DFT results

Ga4SiGe3P4 (space group Cm) / PBEsol / hole mass (harmonic mean over directions) 0.174 m_e / shear modulus (Hill average) 52.33 GPa / Young's modulus (Hill average) 128.8 GPa / Poisson's ratio (Hill average) 0.230 / Vickers hardness (empirical estimate) 7.902 GPa
Nb6WAl (space group Pm-3) / PBEsol / volume 17.1 Å³/atom
Al3P2Sb (space group I-4m2), +1% biaxial strain in the (001) plane / SOGGA / volume 23.1 Å³/atom
Cd2Zn3S4Se (space group I-4m2) / r2SCAN+D4 / hole mass (harmonic mean over directions) 0.402 m_e
Fr2LuAgI3Br3 (space group Fmm2) / OFR2 / hole mass (harmonic mean over directions) 0.559 m_e
PtSSe (space group R-3m), +3.6% shear strain between [1-100] and [0001] / sX-LDA (remark: doubtful: the gap is so narrow that the bands may be crossed or inverted) / theoretical band gap 0.12 eV
MgSc2N (space group R-3m) / HSE06 / elastic Debye temperature 553.4 K
W2Rh (space group Fd-3m) / PBEsol / density of states within about 0.2 eV of the Fermi level 0.706 states/eV per atom / shear modulus (Hill average) 82.69 GPa / Young's modulus (Hill average) 224.7 GPa / elastic constant C11 370.8 GPa / elastic constant C12 211.3 GPa / elastic constant C44 84.73 GPa